Simulation summary

an O vacancy in amorphous In-Ga-Zn oxide (In:Ga:Zn = 2:1:1), 171-atom sample no. 2, Fermi level at the conduction band minimum, against ½O2 | HSE06 (relaxed in HSE06) (remark: a learned potential made the glass; not checked against measurements) | min. E_f over sites (charge state +2): 1.74 eV